| crystal | system | method | remark | result |
|---|---|---|---|---|
| the gas-phase dissociative ionization e⁻ + Si(SiCl3)Cl → SiCl + SiCl3⁺ + 2 e⁻ | - | ωB97M-V//ωB97X-D3(BJ) | not checked against measurements | 0 K thermochemical threshold energy 10.36 eV |
| pair of neutral Hf and W atoms in vacuum | lowest-energy state found, with respect to the isolated atoms | scalar-relativistic Hartree-Fock | not checked against measurements | interatomic potential at 0.9 Å 440.4 eV; interatomic potential at 1 Å 262.0 eV |
| AlN | Cd<sub>Al</sub> defect, growth conditions chosen to minimise the dopant's formation energy, chemical potentials of 0 eV (Cd) and -2.23 eV (Al) referenced to the elements | r2SCAN with HSE06 band edges + a polaron self-interaction correction | not converged with the cell's size; not checked against measurements | formation energy (charge 0, Fermi level at VBM) 4.17 eV |
| removal of one oxygen atom from an isolated CoOI molecule to leave CoI | - | B2GP-PLYP-D3(BJ)//ωB97X-D3(BJ) | not checked against measurements | ΔE<sub>diss</sub>(0 K) 4.05 eV |
| tetragonal (P42/nmc) ZrO2 with Ge on 6.25% of the cation sites | clamped to the polar phase's (111) plane at -2% biaxial strain, in its own lowest orientation, one quasi-random Zr30Ge2O64 cell | r2SCAN+rVV10 | - | density 6.059 g/cm^3; effective polar optical phonon frequency 215 cm⁻¹ |
| bare W(110) | C atom (in C8H10O2Ru; bonded to O and Ru, and to 3 W of the surface; C-O 1.31 Å, C-Ru 2.03 Å, C-surface W 2.19 to 2.33 Å) of reacted tricarbonyl(2,3-dimethylbutadiene)ruthenium (split into C8H10O2Ru (on W) and CO (on W)), coverage 0.88 per nm² | PBEsol ΔSCF on r2SCAN+rVV10 geometries | its lab check passed, but had no case like this; other products may be lower | BE(C 1s) relative to the Fermi edge with single-line experimental calibration 285.09 eV |
| HF-mediated Si–N bond cleavage in the SiF3-NHSi(OH)3 cluster model of SiN_x in water | 3 further explicit waters, etchant at 1 mol/L, associative path | r2SCAN-D4/SMD//B3LYP-D4 | this method missed its lab check; ωB97M-V's Si-N barriers are far below those from measured etch rates | effective activation Gibbs energy at 25 °C (maximum rise above the lowest preceding minimum, reactants included) 29.2 kJ mol⁻¹; log10 of the pseudo-first-order Eyring rate constant per bond in s⁻¹ at 25 °C and 1 mol/L etchant 7.7 |
| pair of neutral Tc and Lu atoms in vacuum | different orbitals for different spins, lowest state found | scalar-relativistic r2SCAN | - | N↑ − N↓ at 1.5 Å separation 0.00; N↑ − N↓ at 1.6 Å separation 0.00; N↑ − N↓ at 1.8 Å separation 2; N↑ − N↓ at 2 Å separation 2 |